Simulation summary

Task: estimate the PBEsol result for Ag at the Σ5 (210)[001] symmetric tilt grain boundary in fcc Rh (1.24 solutes per nm² of boundary) (remark: the same calculation in r2SCAN missed its lab check).
Answer: segregation energy at the most favorable segregation site, referenced to the lowest-energy bulk Rh site (negative means segregation is favorable) -0.79 eV